Simulation summary

| Formula | Symmetry | Case | Functional | Remark | Result |
|---|---|---|---|---|---|
| HfNb6Mo2 | C2/m | - | DFT-HSE06 | - | average DOS within approximately ±0.2 eV of the Fermi level 0.915 states/eV per atom |
| MgScPt | Pnma | (001) surface, 4.1 Å film | r²SCAN+SOC | doubtful | average DOS within approximately ±0.2 eV of the Fermi level 0.554 states/eV per atom |
| Hf6PtP2 | P-62m | - | DFT-PBEsol | - | average DOS within approximately ±0.2 eV of the Fermi level 0.627 states/eV per atom; G_H 80.98 GPa; E_Hill 207.7 GPa; single-crystal elastic constant C11 259.2 GPa; single-crystal elastic constant C12 108.6 GPa; single-crystal elastic constant C13 118.7 GPa |
| Sc3PTe | P21/m | - | DFT (LDA) | - | average DOS within approximately ±0.2 eV of the Fermi level 0.896 states/eV per atom |
| Ca2LaIr | Pnma | (100) surface, 11.3 Å film | DFT-HSE06 | - | average DOS within approximately ±0.2 eV of the Fermi level 0.801 states/eV per atom |
| AuAgBiSe3 | P21/m | (010) face, 6.1 Å thin film | DFT-HSE06 | - | average DOS within approximately ±0.2 eV of the Fermi level 0.145 states/eV per atom |
| AuNiSb | F-43m | (110) face, 4.2 Å thin film | DFT (LDA) | - | average DOS within approximately ±0.2 eV of the Fermi level 0.941 states/eV per atom |
| Ca4YSe5 | I4/m | (110) face, 13.0 Å thin film | DFT-HSE06 | - | average DOS within approximately ±0.2 eV of the Fermi level 0.237 states/eV per atom |
| LiRuO3 | R3c | (11-20) face, 7.5 Å thin film | MS-PBEl | - | average DOS within approximately ±0.2 eV of the Fermi level 0.491 states/eV per atom |
| Ta5Rh4Pd | P4/mmm | (110) face, 8.0 Å thin film | DFT-r2SCAN | - | average DOS within approximately ±0.2 eV of the Fermi level 0.953 states/eV per atom |
| ScMoC2 | P63/mmc | (11-20) surface, 6.2 Å film | DFT-PBEsol | - | average DOS within approximately ±0.2 eV of the Fermi level 0.573 states/eV per atom |
| Mg8Bi | I4/mmm | - | OFR2 | - | average DOS within approximately ±0.2 eV of the Fermi level 0.408 states/eV per atom |
| YB2C | Pbam | (010) face, 10.2 Å thin film | MS-PBEl | - | average DOS within approximately ±0.2 eV of the Fermi level 0.250 states/eV per atom |
| MgHf4InN2 | P-6m2 | - | r²SCAN+SOC | - | average DOS within approximately ±0.2 eV of the Fermi level 0.398 states/eV per atom |
| CuAl4 | R-3m | (11-20) face, 11.2 Å thin film | DFT-r2SCAN | - | average DOS within approximately ±0.2 eV of the Fermi level 0.381 states/eV per atom |
| PdAu4Ag4 | I4/mmm | (100) surface, 8.6 Å film | DFT-r2SCAN | doubtful | average DOS within approximately ±0.2 eV of the Fermi level 0.341 states/eV per atom |
| BaSc2S3 | P-3m1 | - | r²SCAN+SOC | - | average DOS within approximately ±0.2 eV of the Fermi level 0.464 states/eV per atom |
| Pd3Te | I-4 | (110) face, 14.4 Å thin film | WC | - | average DOS within approximately ±0.2 eV of the Fermi level 0.453 states/eV per atom |
| Nb2CoSi2 | C2/m | - | r²SCAN+rVV10 | - | average DOS within approximately ±0.2 eV of the Fermi level 0.488 states/eV per atom |
| Fe2Co5Ni2Si | P4/mmm | - | DFT-PBEsol | - | average DOS within approximately ±0.2 eV of the Fermi level 1.092 states/eV per atom; spin polarization near the Fermi level -55.18 %; maximum atom-resolved spin moment 2.448 Bohr magnetons |
| Sc5IrIn4 | P4/mmm | (110) face, 6.7 Å thin film | DFT-HSE06 | doubtful | average DOS within approximately ±0.2 eV of the Fermi level 0.621 states/eV per atom |
| MoNi8 | I4/mmm | (100) face, 14.9 Å thin film | DFT-r2SCAN | doubtful: the cells may be in different spin or electronic states, so their differences needn't come from the stated change | average DOS within approximately ±0.2 eV of the Fermi level 1.441 states/eV per atom |
| NbMoN | P4/nmm | (100) face, 7.7 Å thin film | DFT-PBEsol | - | average DOS within approximately ±0.2 eV of the Fermi level 0.657 states/eV per atom |
| Cr2AlC | R-3m | (11-20) surface, 4.2 Å film | HSE12s | - | average DOS within approximately ±0.2 eV of the Fermi level 0.311 states/eV per atom; spin polarization near the Fermi level 35.13 %; maximum atom-resolved spin moment 3.091 Bohr magnetons |
| BaIrRhP2 | I-4m2 | (100) face, 3.9 Å thin film | DFT-r2SCAN | - | average DOS within approximately ±0.2 eV of the Fermi level 1.017 states/eV per atom |
| LaPtInGa2 | P4/nmm | - | r²SCAN+D3(BJ) | - | average DOS within approximately ±0.2 eV of the Fermi level 0.402 states/eV per atom |
| TiTaMoIr | F-43m | (110) face, 6.6 Å thin film | DFT-HSE06 | - | average DOS within approximately ±0.2 eV of the Fermi level 0.527 states/eV per atom |
| NbTi2Mo2S10 | Cm | sheet, 2 layers | rVV10 | - | average DOS within approximately ±0.2 eV of the Fermi level 0.580 states/eV per atom |
| 1T-palladium diselenide | - | - | DFT-PBEsol | - | average DOS within approximately ±0.2 eV of the Fermi level 0.414 states/eV per atom; average v_F 5.803 10⁵ m/s |
| Ag9Cu | P4/m | (110) face, 9.0 Å thin film | r²SCAN+D3(BJ)-ATM+SOC | - | average DOS within approximately ±0.2 eV of the Fermi level 0.294 states/eV per atom |
| Pt3AuZn2 | P4/mmm | (110) surface, 8.0 Å film | DFT-HSE06 | - | average DOS within approximately ±0.2 eV of the Fermi level 0.305 states/eV per atom |
| FeCo3Ni2 | C2/m | (100) face, 10.4 Å thin film | HSE12s | doubtful: the run may have ended in a false, metastable or unconverged electronic or spin state | average DOS within approximately ±0.2 eV of the Fermi level 0.262 states/eV per atom; spin polarization near the Fermi level -18.82 %; maximum atom-resolved spin moment 3.271 Bohr magnetons |